Computed values

RPBE//rev-vdW-DF2 predicts that CH2CH(CH)O* dissociation to CHCH(CH)O* + H* at the (100) surface of rhodium (remark: not checked against measurements) has a surface reaction energy ΔE, each adsorbate in its own cell of 0.21 eV.
hybrid DFT (HSE06) gives Rh on Ge's site in rutile GeO2 in P42/mnm (charge 0, spin 1/2, about D2h symmetry, nucleus: O with 3 Ge at 1.88 to 1.91 Å, 3.93 Å from the atom with the most spin, mean of 8 alike) a ¹⁷O principal hyperfine coupling constant (smallest in magnitude) of -0.01 MHz, a principal component of A(¹⁷O) with the second-largest magnitude of -0.05 MHz, a ¹⁷O A-tensor eigenvalue of largest magnitude of -1.79 MHz and a core contribution to the ¹⁷O Fermi contact term of 0.33 MHz.
transition-state theory on RPBE//r2SCAN+rVV10 gives the reaction H* + H* → H2(g) (recombinative desorption) at two bonded surface atoms (Ga-H and Bi-H) on otherwise bare GaAs(110) (1.35 nm² simulation cell) (remark: r2SCAN+rVV10 missed its lab check on barriers) a log10 of k in 1/s for the activated step at a temperature of 400 °C of 8.6, a log10 of k in 1/s for the activated step at a temperature of 550 °C of 9.4 and a log10 of k in 1/s for the activated step at a temperature of 700 °C of 9.9.
rev-vdW-DF2 gives CH3CH2CH2CH3 adsorbate on Al/Cu-terminated θ-phase CuAl2(101) a ΔZPE of adsorption of 0 eV, a Bader charge on the adsorbate (net) of -0.08 e, a work function shift on adsorption at 1 adsorbate per 1.41 nm² of -0.11 eV and a wavenumber of the stiffest harmonic adsorbate mode of 3002 1/cm.
rev-vdW-DF2 predicts that an ordered monolayer of the carboxylic acid C13H10O2 (R-COOH → RCOO* + ½ H2, R = biphenyl-4-yl) on clean Al(111) (remark: this kind of calculation missed its lab check) has a surface coverage that minimizes the energy per molecule (out of 3.63, 4.15 and 4.84) of 4.84 molecules/nm².
ωB97M-V//ωB97X-D3(BJ) predicts that the gas-phase dissociation P(SMe)3⁻ → P(SMe)2⁻ + SMe (remark: not checked against measurements) has a D(0 K) of 1.03 eV.
optB88-vdW//rev-vdW-DF2 gives CH3CHCHCH2 adsorbed on Ir(100) (remark: the same calculation in rev-vdW-DF2 missed its lab check) a ΔE_f [CH4(g)/H2(g) reference] of 1.73 eV.
LC-ωPBE-D3(BJ)/SMD//B3LYP-D4 gives aqueous Si–Si bond cleavage in Si(SiH3)3-SiH3 (a cluster model of silicon) by H2O with the assistance of NH3 (1 M etchant, 3 more waters treated explicitly, associative channel) (remark: this method missed its lab check) a largest free energy barrier at 25 °C measured from the reactants or any preceding minimum of 121.9 kJ mol⁻¹ and a log10 k (Eyring, per bond, k in s⁻¹, 25 °C, 1 M etchant) of -8.6.
DFT (r2SCAN) predicts that an O atom (bonded to 3 In and 1 Ga; 3.48 Å from the defect) at an O vacancy (charge 0; the missing O was bonded to 1 In and 2 Ga; nearest metals Ga at 1.7 Å, Ga at 2.0 Å, In at 2.4 Å, In at 2.9 Å and Ga at 3.7 Å) in In-Ga-O in the amorphous phase (In:Ga at. ratio 2:1) (remark: such values missed their lab check; a learned potential made the glass; it may ionize in a larger cell; the sign means little, as η is near 1) has a ¹⁷O quadrupolar coupling constant C_Q of 1.58 MHz and an electric field gradient asymmetry parameter of 0.99.
LAK on r2SCAN geometries gives GaP (F-43m) with Te on 3.12% of the P sites (7.7×10²⁰ cm⁻³) (periodic array of neutral dopants, at the undoped r2SCAN lattice, no spin-orbit coupling) (remark: not checked against measurements; the sampled k-points may miss some valleys) an E_F relative to the CB edge (undoped host, equal number of excess electrons, jellium countercharge) of 0.211 eV.
PBEsol on HSE06 geometries gives the complex formed by a substitutional lanthanum impurity at the hafnium site and copper at an interstitial site (La_Hf–Cu_i) in monoclinic HfO2 in No. 14 (charge +1, spin 1/2, about C1 symmetry, nucleus: Hf with 7 O at 2.05 to 2.23 Å and 1 Cu at 2.56 Å, 2.56 Å from the atom with the most spin) a spin-up minus spin-down electron count in the atom's Voronoi cell of -0.005 electrons.
r2SCAN molecular dynamics gives one impact of a neutral 25 eV Br atom on Si3N4 (amorphous, with F and NH, rearranged) (incident along the surface normal, on a trajectory passing 1.77 Å from the H atom 0.7 Å above the top and 1.30 Å from the N atom at the top, substrate at 0 K, depth measured down from the topmost host atom, negative above it) (remark: one trajectory, not a mean; a learned potential made the glass) a potential energy change at 1.2 fs of -0.15 eV, a potential energy change at 9.2 fs of -0.31 eV, a potential energy change at 17.3 fs of -0.23 eV, a potential energy change at 25.4 fs of 1.34 eV, a potential energy change at 35.1 fs of 4.40 eV and a potential energy change at 46 fs of 9.13 eV.
rev-vdW-DF2 gives the band of the symmetric Hf-O stretch of O bonded to Hf and two Zr (mixed with the skeletal bend at Zr bonded to seven O; one mode per cell) at the reacting site after the step HfCl3* → HfCl2* + Cl* (earlier: HfCl4 dissociates at its bond to Cl) on clean (-111) facet of m-ZrO2 (slab model with a cell area of 1.3 nm²) (remark: such values missed their lab check in r2SCAN+rVV10; the product may have lower forms) a harmonic wavenumber of 640 1/cm.
r2SCAN+rVV10 gives polar orthorhombic (Pca21) Hf0.5Zr0.5O2 with Al on 6.25% of the cation sites and compensating vacancies on 1.56% of the O sites (in-plane lattice fixed to the polar phase's (001) plane at +1% biaxial strain, most stable orientation of this phase, one Hf15Zr15Al2O63 special quasirandom structure) a volume per cation site of 33.51 Å³ and an average in-plane stress (positive = tensile, negative = compressive) of 2.3 GPa.
r2SCAN with semicore states gives an O atom (bonded to 1 In and 2 Ga at 1.82 to 2.20 Å) in amorphous indium gallium zinc oxide with an atomic ratio of In:Ga:Zn = 4:1:1 (defect-free, melt-quenched sample 6) (remark: such values missed their lab check; a learned potential made the glass) a ¹⁷O quadrupolar coupling constant C_Q of 5.88 MHz.
ωB97M-V/SMD//B3LYP-D4 with 12 explicit outer waters and a learned potential's vibrations gives the aqueous conversion of [Ce(CH3O3S)(H2O)8]²⁺ (tricapped trigonal prismatic, doublet, ligand bound by 1 sulfuryl O) to [Ce(CH3O3S)(H2O)7]²⁺ (dodecahedral, doublet, ligand bound by 1 sulfuryl O) (balanced by liquid water; ligand, in any protonation state: methanesulfonate) (remark: not checked against measurements; unsure by about 10 kJ/mol) a standard Gibbs free energy change at 25 °C of 9.0 kJ mol⁻¹.